[PBE] CoMoNi₂ (F4̄3m) (remark: doubtful: it includes the strain energy of another functional's geometry): formation energy per atom = 0.10 eV/atom
[SevenNet-l3i5+D3(BJ) (machine-learned potential)] LaLuNb₂O₈ (I4̄): mean atomic volume = 13.0 Å3/atom
[PBE] BaSnF4 (P21): me* = 0.97 m₀
[PBEsol] SrZrO3 (P4/mbm): frequency of the lowest Γ-point optical mode (negative values denote imaginary frequencies) = 21.32 cm-1, ε∞ (isotropic average) = 4.681, n∞ (orientational average) = 2.163, linear birefringence (e-ray index minus o-ray index) = 0.017